Computed values

When Mg2TiSiO6 (R-3) (R-3 order with 0% unlike pairs) is calculated with SevenNet-0 (machine-learned potential), the volume is 9.8 Å³/atom.